First-principles data

r2SCAN+U gives B-vanadium pentoxide [C2/c] (element: H) a H insertion capacity of 147 mAh/g and a strain ε_max after filling with H of 2.8 %.